Relaxed structures from a DFT study of Ge on Zn's site in ZnS (F-43m)

They can include metastable forms, forms that only their symmetry keeps from distorting, and reference structures, such as a clean host or a free molecule. Many lattices were held, and may come from another functional. Learned potentials proposed many of the starting structures, and made any amorphous part.

A supercell with the defect (1 Ge, 108 S and 107 Zn atoms, charge +2), relaxed in r2SCAN:
216
Lattice="0 16.1704 0 -16.1704 0 0 0 0 16.1704" pbc="T T T"
Zn -10.742 0 0
Zn -5.429 0 0
Ge 0 0 0
Zn -8.085 2.704 0
Zn -10.78 5.391 0.001
Zn -5.391 5.391 -0.001
Zn 0 5.428 0
Zn -13.466 8.085 0
Zn -8.085 8.085 0
Zn -2.704 8.085 0
Zn 0 10.742 0
Zn -10.78 10.78 -0.001
Zn -5.391 10.78 0.001
Zn -8.086 13.466 0
Zn -2.743 2.743 0.075
Zn -13.427 13.427 0.075
S -14.867 1.303 1.302
S -4.061 1.345 1.345
S -9.426 1.35 1.35
S -6.737 4.045 1.345
S -1.345 4.062 1.345
S -14.821 6.744 1.35
S -9.436 6.734 1.347
S -4.045 6.737 1.345
S -12.125 9.433 1.345
S -6.734 9.436 1.347
S -1.35 9.426 1.35
S -14.825 12.109 1.345
S -9.433 12.125 1.345
S -12.109 14.825 1.345
S -6.744 14.821 1.35
S -1.303 14.867 1.304
S -12.144 4.027 1.351
S -4.026 12.144 1.351
Zn -8.085 0 2.704
Zn -2.744 0.075 2.744
Zn -10.765 2.696 2.696
Zn -5.415 2.713 2.713
Zn -0.075 2.743 2.743
Zn -13.474 5.405 2.697
Zn -8.086 5.395 2.698
Zn -2.713 5.415 2.713
Zn -10.776 8.084 2.698
Zn -5.395 8.086 2.698
Zn 0 8.085 2.704
Zn -13.457 10.756 2.713
Zn -8.084 10.775 2.698
Zn -2.697 10.764 2.697
Zn -16.095 13.426 2.744
Zn -10.756 13.457 2.713
Zn -5.406 13.474 2.697
Zn -13.427 16.095 2.744
S -6.737 1.345 4.045
S -12.144 1.351 4.026
S -14.819 4.026 4.026
S -9.434 4.041 4.041
S -4.042 4.043 4.042
S -12.129 6.736 4.041
S -6.738 6.738 4.042
S -1.345 6.737 4.045
S -14.826 9.433 4.045
S -9.432 9.432 4.042
S -4.041 9.434 4.041
S -12.128 12.128 4.042
S -6.736 12.129 4.041
S -1.351 12.144 4.026
S -9.433 14.826 4.045
S -4.026 14.819 4.026
S -1.345 1.345 4.061
S -14.825 14.825 4.061
Zn -10.78 0.001 5.391
Zn -5.391 -0.001 5.391
Zn 0 0 5.428
Zn -13.474 2.696 5.405
Zn -8.086 2.698 5.395
Zn -2.713 2.713 5.415
Zn -10.778 5.392 5.393
Zn -5.396 5.396 5.396
Zn 0.001 5.391 5.391
Zn -13.473 8.084 5.395
Zn -8.085 8.085 5.394
Zn -2.698 8.086 5.395
Zn -10.775 10.775 5.395
Zn -5.393 10.778 5.393
Zn -0.001 10.78 5.391
Zn -13.457 13.457 5.415
Zn -8.084 13.473 5.395
Zn -2.697 13.474 5.406
S -14.82 1.35 6.744
S -9.436 1.347 6.734
S -4.045 1.345 6.737
S -12.129 4.041 6.736
S -6.738 4.042 6.738
S -1.345 4.045 6.737
S -14.824 6.734 6.734
S -9.433 6.737 6.737
S -4.042 6.738 6.738
S -12.128 9.433 6.738
S -6.737 9.433 6.737
S -1.347 9.436 6.734
S -14.826 12.126 6.737
S -9.432 12.128 6.738
S -4.041 12.129 6.736
S -12.125 14.826 6.737
S -6.734 14.824 6.734
S -1.35 14.821 6.744
Zn -13.466 0 8.085
Zn -8.085 0 8.085
Zn -2.704 0 8.086
Zn -10.775 2.698 8.084
Zn -5.395 2.698 8.086
Zn 0 2.704 8.085
Zn -13.473 5.395 8.084
Zn -8.085 5.394 8.085
Zn -2.698 5.395 8.086
Zn -10.777 8.085 8.085
Zn -5.394 8.085 8.086
Zn 0 8.085 8.085
Zn -13.473 10.776 8.086
Zn -8.085 10.777 8.085
Zn -2.698 10.775 8.084
Zn -10.775 13.473 8.086
Zn -5.395 13.473 8.084
Zn 0 13.466 8.086
S -12.125 1.345 9.433
S -6.734 1.347 9.436
S -1.349 1.35 9.426
S -14.825 4.045 9.433
S -9.432 4.042 9.432
S -4.041 4.041 9.434
S -12.128 6.738 9.432
S -6.737 6.737 9.433
S -1.347 6.735 9.436
S -14.824 9.436 9.436
S -9.433 9.433 9.433
S -4.042 9.433 9.433
S -12.129 12.129 9.434
S -6.738 12.128 9.432
S -1.345 12.125 9.433
S -14.82 14.821 9.426
S -9.436 14.824 9.436
S -4.045 14.826 9.433
Zn 0 0 10.742
Zn -10.78 -0.001 10.78
Zn -5.391 0.001 10.78
Zn -13.457 2.713 10.755
Zn -8.084 2.698 10.775
Zn -2.697 2.696 10.765
Zn -10.775 5.396 10.775
Zn -5.393 5.393 10.778
Zn -0.001 5.391 10.78
Zn -13.473 8.086 10.775
Zn -8.085 8.085 10.777
Zn -2.698 8.084 10.776
Zn -10.778 10.778 10.778
Zn -5.396 10.775 10.775
Zn 0.001 10.78 10.78
Zn -13.474 13.474 10.765
Zn -8.086 13.473 10.776
Zn -2.713 13.457 10.756
S -14.824 1.345 12.109
S -9.433 1.345 12.125
S -4.026 1.351 12.144
S -12.128 4.043 12.128
S -6.736 4.041 12.129
S -1.351 4.026 12.144
S -14.825 6.738 12.125
S -9.432 6.738 12.128
S -4.041 6.736 12.129
S -12.129 9.434 12.129
S -6.738 9.433 12.128
S -1.345 9.433 12.125
S -14.819 12.144 12.144
S -9.434 12.129 12.129
S -4.042 12.128 12.128
S -12.144 14.82 12.144
S -6.737 14.826 12.125
S -1.345 14.825 12.109
Zn -13.428 0.075 13.428
Zn -16.095 2.744 13.426
Zn -0.076 13.426 13.426
Zn -2.744 16.095 13.427
Zn -8.085 0 13.466
Zn -10.756 2.713 13.457
Zn -5.405 2.696 13.474
Zn -13.457 5.415 13.457
Zn -8.084 5.395 13.473
Zn -2.697 5.405 13.474
Zn -10.775 8.086 13.473
Zn -5.395 8.084 13.473
Zn 0 8.085 13.466
Zn -13.474 10.765 13.474
Zn -8.087 10.775 13.473
Zn -2.713 10.755 13.457
Zn -10.765 13.474 13.474
Zn -5.415 13.457 13.457
S -12.109 1.346 14.824
S -6.744 1.35 14.82
S -9.433 4.045 14.825
S -4.026 4.026 14.819
S -14.825 4.062 14.825
S -12.125 6.738 14.825
S -6.734 6.734 14.824
S -1.35 6.744 14.821
S -14.82 9.426 14.82
S -9.436 9.436 14.824
S -4.045 9.433 14.826
S -12.144 12.144 14.819
S -6.738 12.125 14.826
S -1.346 12.109 14.825
S -9.426 14.821 14.82
S -4.061 14.825 14.825
S -1.302 1.303 14.867
S -14.868 14.867 14.867
Zn -13.426 2.744 16.095
Zn -2.744 13.427 16.096
